Simulation summary

compound, symmetry, method, energy relative to wurtzite [meV atom⁻¹]
gallium nitride (GaN), "P63/mmc, no. 194", RPBE, 621.5